(11$\bar{2}$0) Mg$_3$TiRh$_4$ surface (R$\bar{3}$m, no. 166), slab thickness = 8.7 Å
functional: GGA-PBEsol
surface energy σ: 1.9 J m⁻²

(100) Ta$_2$SnSe$_4$ surface (Imm2, no. 44), slab thickness = 3.4 Å
functional: HSE
remark: doubtful: it includes the strain energy of another functional's geometry
surface energy σ: 0.8 J m⁻²

(100) ordered Ga$_{0.2}$Al$_{0.8}$N surface (I$\bar{4}$, no. 82), slab thickness = 7.0 Å
functional: GGA-PBEsol
surface energy σ: 4.1 J m⁻²

(110) Ag$_2$Al surface (C2/c, no. 15), slab thickness = 8.2 Å
functional: PET-OMat-S (machine-learned potential)
surface energy σ: 1.0 J m⁻²

(001) PtNiZn$_3$ surface (C2/c, no. 15), slab thickness = 4.3 Å
functional: GGA-PBEsol
surface energy σ: 1.4 J m⁻²

(100) CaYSe$_2$F surface (P4/nmm, no. 129), slab thickness = 5.9 Å
functional: BEEF-vdW
remark: doubtful: it includes the strain energy of another functional's geometry
surface energy σ: 0.8 J m⁻²

MgYSc4 (P4/mmm), (110) surface, 9.4 Å film
functional: HSE
remark: doubtful: it includes the strain energy of another functional's geometry
surface energy σ: 1.0 J m⁻²

MoPd2 (R-3m), (0001) surface, 13.5 Å film
functional: PET-OMAD-S (machine-learned potential)
surface energy σ: 1.1 J m⁻²

(100) Sc$_6$RuCo surface (I4/mmm, no. 139), slab thickness = 6.7 Å
functional: r²SCAN
remark: doubtful
surface energy σ: 1.5 J m⁻²

(110) WAs$_2$ surface (Cmc2$_1$, no. 36), slab thickness = 12.6 Å
functional: GGA-PBEsol
surface energy σ: 1.9 J m⁻²

(010) cotunnite HfO$_2$ surface, slab thickness = 4.9 Å
functional: r2SCAN+rVV10
surface energy σ: 1.4 J m⁻²

(110) MgZr$_2$Pt surface (P4mm, no. 99), slab thickness = 11.7 Å
functional: HSE
remark: doubtful: it includes the strain energy of another functional's geometry
surface energy σ: 1.6 J m⁻²

InGa3N3As (Cm), (010) surface, 7.0 Å film
functional: HISS
remark: doubtful: it includes the strain energy of another functional's geometry
surface energy σ: 0.5 J m⁻²

(100) La$_2$Sb surface (I4/mmm, no. 139), slab thickness = 6.9 Å
functional: WC
surface energy σ: 1.0 J m⁻²

(100) TlSe-type In$_{0.5}$Ga$_{0.5}$Te surface, slab thickness = 4.1 Å
functional: TM
remark: doubtful: it includes the strain energy of another functional's geometry
surface energy σ: 0.3 J m⁻²

(0001) hexagonal UPt$_3$ surface, slab thickness = 9.9 Å
functional: LDA
remark: doubtful: it includes the strain energy of another functional's geometry
surface energy σ: 1.6 J m⁻²